At the MACE-MPA-0+D3(BJ) (machine-learned potential) level, SbTaO4 (space group I41/a) (remark: doubtful: the cell is unstable against strain in DFT) shows an elastic constant C11 of 177.3 GPa, an elastic constant C12 of 144.6 GPa, an elastic constant C13 of 70.84 GPa, an elastic constant C33 of 183.5 GPa and an elastic constant C44 of 6.21 GPa.
According to HSE06+D3(BJ), VSe2 (space group R-3m) has a largest spin moment on one atom of 1.391 μB.
According to mBEEF, cubic Nb₃Pd (space group Pm3̄n, No. 223) has a density of states within about 0.2 eV of the Fermi level of 1.098 states/eV per atom.
According to r2SCAN, monoclinic BrCl₅N₂Y₄ (space group Cm, No. 8) has a formation energy of -2.4 eV per atom.
According to HSE12s, MgTiPtZn (space group F-43m) has a volume of 16 Å³ per atom.
According to PBEsol, Hf4PtCo (space group P4/mmm) has a lowest optical phonon at the zone centre (negative if imaginary) of 53.70 cm⁻¹.
According to HSE12s, Eu3Mg2Cu2P4 (space group P-3m1) (remark: without LO-TO splitting) has a highest zone-center phonon of 343 cm⁻¹.
At the LDA level, H4SnNCl3 (space group R3) (remark: doubtful: it relaxed to a cell whose proportions differ from the given one's by over 8%) shows a volume of 17 Å³ per atom.